{"formula": "4H-SiC", "sg": "P6_3mc", "case": "Sc-on-Si substitution next to a C-on-Si antisite defect (Sc_Si–C_Si), 4H polytype, charge 0, spin 1/2, on the hexagonal site of Si and the quasi-cubic site of Si, about Cs symmetry, nucleus: C with 3 C at 1.41 to 1.55 Å, part of the defect, 2.74 Å from the atom with the most spin", "xc": "DFT-HSE06", "¹³C hyperfine A-tensor eigenvalue closest to zero [MHz]": 4.20, "¹³C hyperfine tensor eigenvalue with the second-largest absolute value [MHz]": 10.2, "A(¹³C) principal value (largest in magnitude) [MHz]": 10.7, "core-polarization contribution to the ¹³C isotropic hyperfine coupling constant [MHz]": 3.89}
{"formula": "first transition state in the aqueous cleavage of the Ti-O bond of Ti(OSiH3)2(OH)-OSiH3 (a cluster model of a silicate of Ti) by F⁻", "case": "3 further explicit waters, etchant at 1 mol/L, a path on which the metal first binds the new group; at this point: Ti-F forms", "xc": "ωB97M-V/SMD//B3LYP-D4", "Ti–O(leaving group) Wiberg bond index": 0.97, "net atomic charge of the titanium centre from intrinsic atomic orbitals [e]": 1.49, "leaving O atom charge (IAO) [e]": -0.86, "Wiberg index of the developing Ti···F bond": 0.06}
{"formula": "β-Si3N4(0001) surface with 6.0 NH2/nm² and 6.0 NH/nm²", "case": "reaction N-SiH2(NHtBu)* + NH2 → N-SiH(NH2)(NHtBu)* + H (ligand's substitution by a radical; following N-H* + SiH2(NHtBu)2 → N-SiH2(NHtBu)* + tBuNH2; the grafted Si is bonded to one NH of the surface), 1.50 nm² cell", "xc": "r2SCAN+rVV10", "zero-point energy correction to the reaction energy from the separated reactants to the separated products [eV]": -0.01}
{"formula": "m-HfO2", "case": "O monovacancy next to a Sc-on-Hf substitution (V_O–Sc_Hf), on the O site with 3 Hf neighbours at a mean 2.08 Å, net spin 1 μB at charge 0 and 0 μB at charge -1, in a metastable form at charge -1", "xc": "HISS", "remark": "such values missed their lab check", "reorganisation energy λ for q = 0, starting at the q = -1 equilibrium geometry [eV]": 1.08, "Huang–Rhys factor for lattice relaxation after the charge-state change -1 → 0, evaluated in charge state 0": 30, "effective phonon energy at charge 0, 0/-1 configuration coordinate [meV]": 30, "reorganisation energy λ for q = -1, starting at the q = 0 equilibrium geometry [eV]": 1.00, "Huang–Rhys factor for lattice relaxation after the charge-state change 0 → -1, evaluated in charge state -1": 28, "effective phonon energy at charge -1, 0/-1 configuration coordinate [meV]": 29}
{"formula": "amorphous InGaZnO4 with 6.9 OH per nm²", "case": "band of the In-O stretch of OH bonded to Ga and In (mixed with the bend of OH bonded to Ga and In; one mode per cell) at the reacting site before the step O-H* + O-AlCl2* → (O)2AlCl* + HCl (earlier: AlCl3 monomer binds at O-H and loses Cl as HCl), 1.2 nm² cell", "xc": "DFT-PBEsol", "remark": "not checked against measurements; one small patch, and a learned potential made the glass; other bonds also changed, which the equation doesn't show; less sure, as it couples to atoms that were held", "infrared intensity per cell for polarization perpendicular to the surface [km/mol]": 0.6}
{"formula": "alpha-Al2O3", "sg": "R-3c", "case": "La on Al's site next to a vacancy of O, charge -1, spin 1/2, about C1 symmetry, nucleus: O with 4 Al at 1.86 to 2.06 Å, 2.9 Å from the atom with the most spin", "xc": "r2SCAN on HSE06 geometries", "¹⁷O quadrupolar coupling constant C_Q [MHz]": 2.65, "Voronoi atomic spin population ρ [electrons]": 0.024}
{"formula": "(Mg, W) co-doped layered hexagonal AlN with 25% Mg and 8.33% W on the cation sites, layers held flat", "case": "stress-free, one quasi-random Al32Mg12W4N48 cell", "xc": "DFT-PBEsol", "remark": "not checked against measurements; a structure has almost no gap, so the k-mesh may be too coarse", "energy relative to the wurtzite phase [meV per formula unit]": 72.8}
{"formula": "a-InGaO (In:Ga = 1:2)", "case": "mean spectrum of 8 random O atoms, defect-free, quenched sample 2, 1 eV broadening, energy scale calibrated to ZnO's measured peak", "xc": "r2SCAN with half a core hole", "remark": "not checked against measurements; a learned potential made the glass", "oxygen K-edge photoabsorption cross section at peak 1 of 2 [Mb]": 0.91, "absolute height of the 2nd of 2 peaks in the oxygen K-edge absorption spectrum [Mb]": 0.87}
{"formula": "HCOOH* → HCOO* + H* on Ru(0001) with 1.3 chd per nm²", "case": "1.59 nm² cell, chd: 1,3-cyclohexadiene", "xc": "optB88-vdW//rev-vdW-DF2", "remark": "the same calculation in rev-vdW-DF2 missed its lab check on clean surfaces' barriers; the search may have missed a lower arrangement of the layer; the clean surface's cell may differ in width", "change in apparent activation energy relative to the clean surface, both measured from the gas phase [eV]": -0.11}
{"formula": "a-GaZnO (Ga:Zn = 1:1)", "case": "O atom (neighbours Ga at 1.86 Å (which has 4 O), Ga at 1.94 Å (3 O), Zn at 1.94 Å (4 O); 3.08 Å from the defect) at an O vacancy (charge 0; the missing O was bonded to 1 Ga and 2 Zn; nearest metals Ga at 1.4 Å, Zn at 1.6 Å, Zn at 2.2 Å, Ga at 3.1 Å and Ga at 3.5 Å), 1 eV broadening, energy scale calibrated to ZnO's measured peak", "xc": "LAK with a full core hole on r2SCAN geometries", "remark": "such values missed their lab check; a learned potential made the glass", "photon energy at which the O K-edge absorption cross section first reaches 0.25 Mb [eV]": 532.15, "centre of gravity of the oxygen K-edge X-ray absorption spectrum over 528–548 eV [eV]": 538.51, "O K-edge XANES peak energy (peak 1 of 2) [eV]": 534.2, "O K-edge photoabsorption peak location (no. 2 of 2) [eV]": 536.3}
{"formula": "gas-phase dissociation SeH(NHtBu) → Se(NHtBu) + H", "xc": "B2GP-PLYP-D3(BJ)//ωB97X-D3(BJ)", "remark": "not checked against measurements", "bond dissociation energy at 0 K [eV]": 2.62}
{"formula": "hydroxylated monoclinic ZrO2(001), with 7.5 bridging OH per nm²", "case": "N atom (in C9H17N2Zr; bonded to 2 C and Zr) of the adsorbed product of the step O-H* + ZrCp(NMe2)3 → O-Zr(C5H5)(NMe2)2* + HNMe2, coverage 0.93 per nm²", "xc": "PBEsol ΔSCF on r2SCAN+rVV10 geometries", "remark": "its lab check passed, but had no case like this; the product may have lower forms", "N 1s BE (vs. E_vac of the adsorbate-free surface, one-point calibration to experiment) [eV]": 402.44}